First-principles data

Within HSE06, the (11-20) surface of 1T-palladium diselenide (5.6 Å film) (remark: doubtful: it includes the strain energy of another functional's geometry) is found to have an E_surf of 0.70 J/m2.
The (110) surface of ZrRuFeSn (F-43m) (6.7 Å film) was studied in PBEsol (remark: doubtful), where its E_surf equals 2.05 J/m2.